First-principles data

Ag4AuZn8 [Pmm2]
functional: r²SCAN
interband contribution to ε2 at 3 eV: 8.7
interband contribution to ε2 at 5 eV: 2.9

Sr2YScS4 [P2/m]
functional: r²SCAN
free-carrier plasma frequency: 4.02 eV
Fermi-surface rms average of vF: 5.88 ×10⁵ m/s
resistivity–mean free path product (ρλ): 18.8 ×10⁻¹⁶ Ω m²
ωp,min: 3.45 eV
maximum plasma energy ħω_p: 4.36 eV
ρλ product along the best axis: 16.4 ×10⁻¹⁶ Ω m²

BiAlO3 [I4/mcm]
functional: r²SCAN
volume: 10.7 A^3/atom

AgCuPtO4 [Imma]
functional: r²SCAN+U
NN Cu–O separation: 1.95 Å
NN Pt–O separation: 2.00 Å
NN Ag–O separation: 2.22 Å

C1b MgAgAs
functional: r²SCAN
real permittivity ε′ at 633 nm: 12
ε2 at 633 nm: 12

AgSnAsS4 [Imma]
functional: r²SCAN
centroid of the occupied As 4s PDOS (E_VBM = 0): -9.68 eV
4p orbital population per As atom (occupied states): 2.5
3p orbital population per S atom (occupied states): 4.6
centroid of the occupied S 3p PDOS (E_VBM = 0): -2.98 eV

K3Ba2PaS6 [C2/m]
functional: r²SCAN+rVV10 shifted to the HSE06 gap
refractive index at 589 nm normal to the ab plane: 2.09
refractive index at 589 nm for light polarized along b: 2.17
real part of the refractive index for E ∥ a at 589 nm: 2.17

Sc2S [Pnma]
functional: r²SCAN
average Bader charge of Sc: 0.92 e
average Bader charge of S: -1.77 e